Calculated properties

r2SCAN+rVV10 gives Hf2TiTe6 (space group R-3) a mean density of states in a window of roughly ±0.2 eV centred on EF of 0.329 states/eV per atom.